DFT results

Compound & System & Functional & Remark & Result \\
\hline
α-cristobalite SiO2(101) with 4.9 single silanols per nm² & band of the O-H stretch of hydrogen-bonded OH bonded to Si (one mode per cell) at the reacting site after the step O-HfCl3* + H2S → O-HfCl2(SH)* + HCl (earlier: HfCl4 binds at O-H and loses Cl as HCl), 1.6 nm² cell & rev-vdW-DF2 & the product may have lower forms & mean length of the stretching bonds 0.993 Å \\
amorphous InGaZnO$_4$ surface model (OH coverage = 6.9 nm⁻²) & band of the Si-H stretch of SiH2 bonded to two O (the lower in wavenumber of 2 such; one mode per cell) at the reacting site after the step O-H* + O-SiH2(NEt2)* → (O)2SiH2* + HNEt2 (earlier: SiH2(NEt2)2 binds at O-H and loses NEt2 as HNEt2), 1.2 nm² per periodic cell & PBEsol & one small patch, and a learned potential made the glass; the product may have lower forms & mean length of the stretching bonds 1.515 Å \\
β-Si$_3$N$_4$(0001) functionalized with NH$_2$ at 6.0/nm² and NH at 6.0/nm² & band of the antisymmetric Si-N stretch of NH bonded to two Si (one mode per cell) at the reacting site before the step N-H* + HfCl4 → N-HfCl3* + HCl, 1.5 nm² per periodic cell & PBEsol & - & mean length of the stretching bonds 1.718 Å \\
otherwise H-covered Si(110) & band of the Si-H stretch of SiH bonded to Ge and two Si (one mode per cell) at the reacting site after the step SiH2Cl2(g) → SiH2Cl* + Cl* (at two bonded surface atoms (bare Si and bare Ge)), 1.3 nm² cell & rev-vdW-DF2 & the product may have lower forms & mean length of the stretching bonds 1.507 Å \\
($\bar{1}$11) facet of monoclinic HfO$_2$ hydroxylated to 2.3 terminal and 2.3 bridging OH sites per nm² & band of the O-H stretch of hydrogen-bonded OH bonded to Hf and In (one mode per cell) at the reacting site after the step O-H* + InMe3 → O-InMe2* + CH4, 1.3 nm² per periodic cell & r2SCAN+rVV10 & the product may have lower forms & mean length of the stretching bonds 0.966 Å; hydrogen-bond length from H to O 2.16 Å \\
Ru(0001) with 0.25 ML of O in hcp hollows, (2×2) & band of the Al-C stretch of CH3 bonded to Al and Ru (mixed with the symmetric Ru-O stretch of O bonded to Al and three Ru; Al-C stretch of CH3 bonded to Al; the lower in wavenumber of 2 such; one mode per cell) at the reacting site after the step AlMe3 → AlMe2* + Me*, 1.0 nm² per periodic cell & r2SCAN+rVV10 & the product may have lower forms & mean length of the stretching bonds 1.989 Å; Cartesian force constant between the bond's two atoms (along the bond) 8.8 eV/Å²; share of the named motion in the band 28 % \\